Simulation summary

N12 run on Ni3Co7 [C2/m] finished: formation energy = 0.01 eV/atom
r2SCAN run on NbMo2Ge2 [P4/mbm] finished: formation energy = -0.08 eV/atom
r2SCAN+D3(BJ) run on PtVTe4 [P2/m] finished: formation energy = -0.40 eV/atom
r2SCAN+rVV10 run on Sn2NbS3Te2Se [Cm] (remark: doubtful: it includes the strain energy of another functional's geometry) finished: formation energy = -0.52 eV/atom
PBEsol run on PdSnF6 [R-3m] finished: formation energy = -1.66 eV/atom
r2SCAN run on VZr6Sb2 [P-62m] finished: formation energy = -0.50 eV/atom
optPBE-vdW run on NiRhVTa5 [P1], P1 configuration, 58% heteroatomic pairs (remark: doubtful: it includes the strain energy of another functional's geometry) finished: formation energy = -0.16 eV/atom
r2SCAN-L run on Be2HgSeTe2 [C222] (remark: doubtful: it includes the strain energy of another functional's geometry) finished: formation energy = -0.16 eV/atom
RPA@r2SCAN run on Ga2Ni2LaMg [P-3m1] finished: formation energy = -0.47 eV/atom
r2SCAN run on V2HgO6 [Amm2] finished: formation energy = -1.96 eV/atom
PBEsol run on BiAgS2 [P4mm] finished: formation energy = -0.18 eV/atom [measured: BiAgS2 (phase not stated): formation enthalpy -118.6 kJ/mol, or -0.3073 eV/atom (298 K, EMF)]
optPBE-vdW run on PdSiS4 [P2/m] (remark: doubtful: it includes the strain energy of another functional's geometry) finished: formation energy = -0.51 eV/atom
MS2 run on Ga2BP2As [I-4m2] (remark: doubtful: it includes the strain energy of another functional's geometry) finished: formation energy = -0.19 eV/atom
BEEF-vdW run on Cs2SnBr4I2 [I4/mmm] finished: formation energy = -1.37 eV/atom
PBEsol run on TlSe-type In0.5Ga0.5Se, relaxed from I4cm finished: formation energy = -0.50 eV/atom
r2SCAN run on SnAgZr [P-62m] finished: formation energy = -0.21 eV/atom
PET-OMat-S (machine-learned potential) run on Hg2Mg2Se3Te [R3m] finished: formation energy = -0.68 eV/atom
r2SCAN run on Zn4MgSeTe4 [R3m] finished: formation energy = -0.69 eV/atom
r2SCAN run on RuMnTa2 [P4/mmm] finished: formation energy = -0.26 eV/atom
r2SCAN run on In2Ag4YCe [P4/mmm] (remark: doubtful: it includes the strain energy of another functional's geometry) finished: formation energy = -0.36 eV/atom
HSE06 run on BaCaIrZn6 [P3m1] finished: formation energy = -0.19 eV/atom
MS-B86bl run on K3NaAg2SbBi [P1] (remark: doubtful: it includes the strain energy of another functional's geometry) finished: formation energy = -0.34 eV/atom
r2SCAN run on In2Co2AgAu [P3m1] finished: formation energy = 0.14 eV/atom
PET-OMAD-S (machine-learned potential) run on GaAgTe2 [F-43m] finished: formation energy = -0.12 eV/atom [measured: GaAgTe2 (I-42d): formation enthalpy -119.6 kJ/mol (298 K, EMF)]